{"formula": "YScAl2N4", "sg": "R3m", "xc": "hybrid DFT (HSE06)", "calculated Eg [eV]": 1.3}
{"formula": "Hf2TiCrN4", "sg": "I-4m2", "case": "(100) face, film thickness 6.6 Å", "xc": "DFT (r2SCAN)", "calculated Eg [eV]": 0.0}
{"formula": "HfPTe", "sg": "Immm", "xc": "hybrid DFT (HSE06)", "calculated Eg [eV]": 0.0}
{"formula": "RaCrS2", "case": "thin (001)-oriented layer, around 9 Å in thickness, indices relative to the ordered structure's axes, outermost S exchanged for Te", "xc": "hybrid DFT (HSE06)", "remark": "doubtful", "calculated Eg [eV]": 1.0}
{"formula": "ordered Ta0.8Nb0.2C", "sg": "I4/m", "case": "(001) face, film thickness 4.4 Å", "xc": "HSE12s", "calculated Eg [eV]": 0.0}
{"formula": "K2TeI3Br", "sg": "Fmm2", "xc": "DD-r2SCANH", "calculated Eg [eV]": 3.2}
{"formula": "V8Ni", "sg": "I4/mmm", "case": "(100) face, film thickness 17.4 Å", "xc": "hybrid DFT (HSE06)", "calculated Eg [eV]": 0.0}
{"formula": "BaMnRhP2", "sg": "I-4m2", "case": "(100) surface, 7.8 Å film", "xc": "hybrid DFT (HSE06)", "calculated Eg [eV]": 0.0}
{"formula": "ZrNi5B2", "sg": "Immm", "case": "(100) surface, 6.7 Å film", "xc": "HSE03", "calculated Eg [eV]": 0.0}
{"formula": "ZrAuGa", "case": "thin (11-20)-oriented layer, around 9 angstroms thick, outermost gold swapped out for copper", "xc": "hybrid DFT (HSE06)", "calculated Eg [eV]": 0.0}
{"formula": "Y2TaNbO8", "sg": "C2", "xc": "optB88-vdW", "calculated Eg [eV]": 3.5}
{"formula": "CaMgGe", "sg": "Pnma", "case": "(001) surface, 4.1 Å film", "xc": "HSEsol+SOC", "calculated Eg [eV]": 0.7}
{"formula": "VPO5", "sg": "P4/nmm", "case": "sheet, 1 layer", "xc": "HSE06+D3", "calculated Eg [eV]": 3.3}
{"formula": "potassium hexafluoroplatinate(V)", "sg": "R-3", "xc": "DFT (r2SCAN)", "calculated Eg [eV]": 0.0}
{"formula": "CoPd5", "sg": "Cmmm", "case": "(100) face, film thickness 3.8 Å", "xc": "HSE03", "calculated Eg [eV]": 0.0}
{"formula": "FePtCu2", "sg": "P4mm", "case": "(110) face, film thickness 5.7 Å", "xc": "hybrid DFT (HSE06)", "calculated Eg [eV]": 0.0}
{"formula": "ZrOsAs", "sg": "P-62m", "case": "(10-10) face, film thickness 17.0 Å", "xc": "hybrid DFT (HSE06)", "calculated Eg [eV]": 0.0, "experiment": "bulk ZrOsAs (C22 (Fe2P type), P-62m): band gap 0 eV (a metal, no gap)"}
{"formula": "FeCo5", "sg": "P4/mmm", "case": "(110) surface, 6.9 Å film", "xc": "hybrid DFT (HSE06)", "calculated Eg [eV]": 0.0}
{"formula": "CdAuIn", "sg": "F-43m", "xc": "DFT (PBEsol)", "calculated Eg [eV]": 0.0}
{"formula": "Ti2Ge", "case": "thin (10-10)-oriented layer, ca. 12 Å thick", "xc": "HISS+SOC", "calculated Eg [eV]": 0.0}
{"formula": "VCo2Si3", "sg": "R3m", "xc": "hybrid DFT (HSE06)", "calculated Eg [eV]": 0.0}
{"formula": "Mn3Pd7", "sg": "C2/m", "case": "(100) face, film thickness 20.3 Å", "xc": "DFT (r2SCAN)", "remark": "not the ground state", "calculated Eg [eV]": 0.0}
{"formula": "CaAgSb", "sg": "Pnma", "case": "(010) face, film thickness 9.1 Å", "xc": "HSE12", "remark": "doubtful: the k-points may have missed a band edge, or a crossing of bands", "calculated Eg [eV]": 1.0}
{"formula": "SrGe2O5", "sg": "P-1", "xc": "hybrid DFT (HSE06)", "calculated Eg [eV]": 4.3}
{"formula": "CuPd6AuSn4", "sg": "P-3m1", "case": "(10-10) surface, 3.9 Å film", "xc": "hybrid DFT (HSE06)", "calculated Eg [eV]": 0.0}
{"formula": "Ti2TaRu6Al3", "sg": "P-3m1", "case": "(10-10) face, film thickness 11.1 Å", "xc": "hybrid DFT (HSE06)", "calculated Eg [eV]": 0.0}
{"formula": "BaIn2Te4", "sg": "I422", "case": "(100) face, film thickness 16.9 Å", "xc": "DFT (PBEsol)", "calculated Eg [eV]": 1.0}
{"formula": "Ti6IrNi", "sg": "Pm-3", "xc": "PBEsol+DMFT", "calculated Eg [eV]": 0.0}
{"formula": "Ba2AgSi", "sg": "R3m", "case": "(11-20) face, film thickness 4.6 Å", "xc": "DFT (PBEsol)", "calculated Eg [eV]": 0.0}
{"formula": "AcZn2VN4", "sg": "I-42m", "xc": "r2SCAN+SOC", "calculated Eg [eV]": 1.5}
{"formula": "SrCa2Ga2", "sg": "I4/mmm", "case": "(100) face, film thickness 9.7 Å", "xc": "hybrid DFT (HSE06)", "calculated Eg [eV]": 0.0}
{"formula": "ordered In0.2Al0.8P", "sg": "I-4", "case": "(100) face, film thickness 17.5 Å", "xc": "DFT (PBEsol)", "calculated Eg [eV]": 0.7}